Simulation summary

cubic Cd3BaO4 in Pm-3m by PBEsol (remark: doubtful: it includes the strain energy of another functional's geometry) → energy of mixing from BaO and CdO in the Fm-3m structure 191.6 meV/atom
Ba3CdO4 in Pm-3m by MACE-MPA-0 (machine-learned potential) (remark: doubtful: the cell and its end members may not have kept one structure) → energy of mixing from BaO and CdO in the Fm-3m structure 95.90 meV/atom